Task: estimate the r2SCAN+rVV10 result for Mn₂MoN [P6̄m2].
Answer: DOS within ~0.2 eV of E_F 0.733 states/eV per atom, Fermi velocity averaged over the Fermi surface 2.707 10⁵ m/s, electron spin polarization in an energy window around E_F -10.89 % and maximum spin magnetic moment on a single atom 2.066 Bohr magnetons

Task: estimate the vdW-DF2 result for Ti₃Cr₂C₂N₃ [I4mm] (pressurized to 8 GPa).
Answer: DOS within ~0.2 eV of E_F 0.432 states/eV per atom, electron spin polarization in an energy window around E_F 11.74 % and maximum spin magnetic moment on a single atom 2.480 Bohr magnetons

Q: What does v2-sregTM give for La₄IrSeS₂ [P2/m]?
A: The DOS within ~0.2 eV of E_F is 0.730 states/eV per atom.

Q: What does r2SCAN give for ZrNiSi [P6₃mc]?
A: The DOS within ~0.2 eV of E_F is 0.242 states/eV per atom.

Q: What does PBEsol give for Sc3Se2S2 [C2/m]?
A: The DOS within ~0.2 eV of E_F is 0.447 states/eV per atom.

Task: estimate the HSE03+SOC result for BaIn₆Al₂ [P4/mmm] (remark: doubtful).
Answer: DOS within ~0.2 eV of E_F 0.528 states/eV per atom

Task: estimate the r2SCAN result for VMnIrRh [Pmmm] (+4.5% biaxial strain parallel to (001)) (remark: doubtful).
Answer: DOS within ~0.2 eV of E_F 0.973 states/eV per atom, Fermi velocity averaged over the Fermi surface 3.410 10⁵ m/s, electron spin polarization in an energy window around E_F -18.65 %, maximum spin magnetic moment on a single atom 3.564 Bohr magnetons, orbital magnetic moment of the most magnetic element 0.022 Bohr magnetons and E_strained − E_unstrained 43.69 meV atom⁻¹

Q: What does HSE06 give for Pd₂AuAgSn₄ [P3̄m1]?
A: The DOS within ~0.2 eV of E_F is 0.294 states/eV per atom.

Q: What does vdW-DF-C09 give for Zr5Al2C3 [R-3m] (remark: doubtful)?
A: The DOS within ~0.2 eV of E_F is 0.294 states/eV per atom.

Q: What does r2SCAN give for Sc2CuC2 [C2/m]?
A: The DOS within ~0.2 eV of E_F is 0.361 states/eV per atom.

Task: estimate the vdW-DF2 result for LuCr₄C₄ [I4/m].
Answer: DOS within ~0.2 eV of E_F 0.811 states/eV per atom

Task: estimate the r2SCAN result for Na₂CuSbS₄ [Amm2].
Answer: DOS within ~0.2 eV of E_F 0.616 states/eV per atom

Q: What does PBEsol give for CoIn6 [P4/mmm] (+2% uniaxial strain along [100], other dimensions held)?
A: The DOS within ~0.2 eV of E_F is 0.625 states/eV per atom, the E_strained − E_unstrained is 2.893 meV atom⁻¹ and the uniaxial stress (+ tensile, − compressive) is 1.822 GPa.

Q: What does SCAN give for IrCoAl₂ [P4/mmm] (biaxially strained by +3% in the (001) plane, cell otherwise fixed)?
A: The DOS within ~0.2 eV of E_F is 0.236 states/eV per atom, the Fermi velocity averaged over the Fermi surface is 6.015 10⁵ m/s, the electron spin polarization in an energy window around E_F is 20.37 % and the maximum spin magnetic moment on a single atom is 0.698 Bohr magnetons.

Q: What does MS-B86bl give for TaRuNi₄ [F4̄3m]?
A: The DOS within ~0.2 eV of E_F is 0.845 states/eV per atom, the electron spin polarization in an energy window around E_F is 2.42 % and the maximum spin magnetic moment on a single atom is 0.372 Bohr magnetons.

Q: What does rSCAN give for copper?
A: The DOS within ~0.2 eV of E_F is 0.276 states/eV per atom and the Fermi velocity averaged over the Fermi surface is 11.79 10⁵ m/s.